formula & system & theory & remark & log10 r (r in s⁻¹ per free site) from the gas phase at 1 Torr, 25 °C & log10 r (r in s⁻¹ per free site) from the gas phase at 1 Torr, 250 °C & log10 r (r in s⁻¹ per free site) from the gas phase at 1 Torr, 600 °C & lg(k/s⁻¹) at 25 °C, reactant already adsorbed & lg(k/s⁻¹) at 250 °C, reactant already adsorbed & lg(k/s⁻¹) at 600 °C, reactant already adsorbed \\
\hline
α-cristobalite SiO2(101) with 4.9 ≡Si-OH per nm² (one OH per surface Si bearing it) & etch step (*NH)(*O)2SiF + HF(g) → (*O)2SiF2···*NH2 (HF adding across the Si-N back bond; NH in place of one of the site's O neighbours), simulation cell with a 1.63 nm² cross-section parallel to the surface & transition-state theory on ωB97M-V//r²SCAN+rVV10 with a CCSD(T) cluster correction & r2SCAN+rVV10 missed its lab check on barriers & -10.9 & -5.2 & -2.2 & -6.7 & 1.5 & 5.8 \\